Simulation summary

[r²SCAN] In2RhNa (space group Cmcm): ΔE_f = -0.3 eV per atom
[r²SCAN+rVV10] HgHfN2 (space group R-3m): ΔE_f = -0.9 eV per atom
[r²SCAN] Al2RbPS6 (space group I4cm): ΔE_f = -1.0 eV per atom
[r²SCAN] Ta2VW6As (space group P4/nmm): ΔE_f = -0.2 eV per atom
[r²SCAN+rVV10] Zr2OCl (space group P-3m1): ΔE_f = -2.1 eV per atom
[r²SCAN] Cu3Pt4Si (space group Im-3m): ΔE_f = -0.3 eV per atom
[r²SCAN+U+rVV10] VF4 (vanadium tetrafluoride) (space group Pmna): ΔE_f = -3.0 eV per atom [experiment: VF4 (hexagonal): formation enthalpy = -1421 kJ/mol]
[r²SCAN] NiTa5Ge2 (space group I4/mcm): ΔE_f = -0.4 eV per atom
[PBE] EuBaCs2I6 (space group P31c): ΔE_f = -1.7 eV per atom
[r²SCAN+rVV10] VTa3Te2 (space group Pmma), no spin: ΔE_f = -0.2 eV per atom
[r²SCAN] RuCrSr2O6 (space group C2/m): ΔE_f = -2.4 eV per atom
[r²SCAN+rVV10] InAuSe2 (space group P-4m2): ΔE_f = -0.3 eV per atom
[r²SCAN+U] Li3Cr3SiO8 (space group P2/m): ΔE_f = -2.5 eV per atom
[r²SCAN] Cs2ZrF6 (cesium hexafluorozirconate) (space group Fm-3m): ΔE_f = -3.7 eV per atom
[r²SCAN] PtAgKF6 (space group P312): ΔE_f = -1.9 eV per atom
[r²SCAN] ScWRe (space group Imma): ΔE_f = -0.2 eV per atom